Simulation summary

* AgGeS$_2$ (#31): r²SCAN states at the Fermi level per eV per atom of its element (Ag 4d) 0.079, states at the Fermi level per eV per atom of its element (Ge 4s) 0.15, states at the Fermi level per eV per atom of its element (Ge 4p) 0.15, states at the Fermi level per eV per atom of its element (S 3p) 0.20
* Ag$_6$PbCl$_8$ (#148): r²SCAN electrons per atom (filled shells, Ag 4d) 9.9, band centre from the valence band top (filled shells, Ag 4d) -2.02 eV, electrons per atom (filled shells, Pb 6s) 2.0, band centre from the valence band top (filled shells, Pb 6s) -7.06 eV, electrons per atom (filled shells, Pb 6p) 1.2, electrons per atom (filled shells, Cl 3p) 5.6
* Y8Ge5Se (I-4): r²SCAN shear modulus 35.9 GPa, Young's modulus 92.1 GPa, Poisson ratio 0.28, density 5.58 g/cm³, hydrostatic bulk modulus 71.0 GPa, universal anisotropy index 0.20
* Fe$_5$Co$_{24}$ (#217): r²SCAN formation energy -0.01 eV per atom
* AgTeSe$_2$ (#31): r2SCAN+rVV10 elastic constant (C44) 24.9 GPa, elastic constant (C55) 13.8 GPa, elastic constant (C66) 4.7 GPa
* BaSrMgGa (#216): r²SCAN elastic constant (C11) 32.8 GPa, elastic constant (C12) 17.9 GPa, elastic constant (C44) 21.7 GPa
* La$_2$PdAu (#26): r²SCAN resistivity times mean free path along worst axis 23.0 ×10⁻¹⁶ Ω m²
* Nd$_3$Si$_2$S$_8$Br (#15): r²SCAN (remark: 4f levels left out) energy above hull 0.0 meV/atom, density 4.15 g/cm³; vs experimental value: density 4.261 g/cm³ (single crystal, calculated from the X-ray cell)